Simulation summary

Zr3CoNiRhAl3 (P-6); r2SCAN; first-neighbor distance r(Ni–Al): 2.43 angstrom; first-neighbor distance r(Zr–Co): 2.69 angstrom; first-neighbor distance r(Rh–Al): 2.70 angstrom
C17H15IO2S (P-1); r2SCAN+rVV10; first-neighbor distance r(C–H): 1.08 angstrom; first-neighbor distance r(C–O): 1.37 angstrom; shortest C–C bond length: 1.38 angstrom; first-neighbor distance r(O–S): 1.50 angstrom; first-neighbor distance r(C–I): 2.11 angstrom
Cs2NpO2S2 (C2/m); r2SCAN+rVV10; first-neighbor distance r(Np–O): 1.81 angstrom; first-neighbor distance r(Np–S): 2.71 angstrom; first-neighbor distance r(Cs–O): 3.02 angstrom
Cs3NaRe6(CN)6Se8 (Pmn21); r2SCAN; first-neighbor distance r(C–N): 1.17 angstrom; first-neighbor distance r(Re–C): 2.09 angstrom; first-neighbor distance r(Na–N): 2.49 angstrom; first-neighbor distance r(Re–Se): 2.52 angstrom; first-neighbor distance r(Cs–N): 3.14 angstrom
CdTiTeO6 (P-31c); r2SCAN; first-neighbor distance r(Te–O): 1.93 angstrom; first-neighbor distance r(Ti–O): 1.97 angstrom; first-neighbor distance r(Cd–O): 2.34 angstrom
Rb3CaPb2F9 (P-3m1); r2SCAN; first-neighbor distance r(Ca–F): 2.22 angstrom; first-neighbor distance r(Pb–F): 2.40 angstrom; first-neighbor distance r(Rb–F): 3.29 angstrom
Sr2IrZn2 (C2/m); r2SCAN; first-neighbor distance r(Ir–Zn): 2.45 angstrom; first-neighbor distance r(Sr–Zn): 3.10 angstrom; first-neighbor distance r(Sr–Ir): 3.11 angstrom
Tl2Tm2PaSe6 (C2/m); r2SCAN+rVV10; first-neighbor distance r(Tm–Se): 2.82 angstrom; first-neighbor distance r(Pa–Se): 2.86 angstrom; first-neighbor distance r(Tl–Se): 3.28 angstrom
PaTcO5 (C2/c); r2SCAN; first-neighbor distance r(Tc–O): 1.91 angstrom; first-neighbor distance r(Pa–O): 2.06 angstrom
Nb4Fe5Zn (P4/mmm); r2SCAN; first-neighbor distance r(Fe–Zn): 2.58 angstrom; first-neighbor distance r(Nb–Fe): 2.60 angstrom
ZrTiPdIn (P4mm); r2SCAN; first-neighbor distance r(Ti–Pd): 2.72 angstrom; first-neighbor distance r(Zr–Pd): 2.93 angstrom; first-neighbor distance r(Ti–In): 3.02 angstrom
AgIr4S8 (C2/m); r2SCAN; first-neighbor distance r(Ir–S): 2.30 angstrom; first-neighbor distance r(Ag–S): 2.48 angstrom
Ba2Cu3ZnGe4 (P-4m2); r2SCAN; first-neighbor distance r(Cu–Ge): 2.54 angstrom; first-neighbor distance r(Zn–Ge): 2.58 angstrom; first-neighbor distance r(Ba–Ge): 3.35 angstrom
La2Ru7B8 (P42/m); r2SCAN; shortest B–B bond length: 1.80 angstrom; first-neighbor distance r(Ru–B): 2.06 angstrom; first-neighbor distance r(La–Ru): 3.10 angstrom
FeNiSb4 (P2/m); r2SCAN; first-neighbor distance r(Fe–Sb): 2.54 angstrom; first-neighbor distance r(Ni–Sb): 2.57 angstrom
Pt7CuBi2Sb2 (I4/mmm); r2SCAN; first-neighbor distance r(Pt–Sb): 2.61 angstrom; first-neighbor distance r(Pt–Cu): 2.76 angstrom; shortest Pt–Pt bond length: 2.76 angstrom; first-neighbor distance r(Pt–Bi): 2.79 angstrom
CsTi2Br7 (P2_1/m); r2SCAN+U+rVV10; first-neighbor distance r(Ti–Br): 2.43 angstrom; first-neighbor distance r(Cs–Br): 3.75 angstrom
TiTeS (C2/m); r2SCAN+rVV10; first-neighbor distance r(Ti–S): 2.42 angstrom; first-neighbor distance r(Ti–Te): 2.76 angstrom
uranium oxide telluride (P4/nmm); r2SCAN; first-neighbor distance r(U–O): 2.37 angstrom; first-neighbor distance r(U–Te): 3.23 angstrom
Y4RhIr2 (R-3m); r2SCAN; first-neighbor distance r(Y–Ir): 2.93 angstrom; first-neighbor distance r(Y–Rh): 2.95 angstrom
Y4Fe3Al16 (P4/mmm); r2SCAN; first-neighbor distance r(Fe–Al): 2.38 angstrom; shortest Al–Al bond length: 2.60 angstrom; first-neighbor distance r(Y–Al): 3.02 angstrom
Sc3Rh2 (P4/mmm); r2SCAN; first-neighbor distance r(Sc–Rh): 2.76 angstrom; shortest Sc–Sc bond length: 3.19 angstrom
Sb3O2S2 (C2/m); r2SCAN+rVV10; first-neighbor distance r(Sb–O): 2.05 angstrom; first-neighbor distance r(Sb–S): 2.57 angstrom
Rb4CaZn3F12 (Im-3m); r2SCAN; first-neighbor distance r(Zn–F): 1.98 angstrom; first-neighbor distance r(Ca–F): 2.21 angstrom; first-neighbor distance r(Rb–F): 2.96 angstrom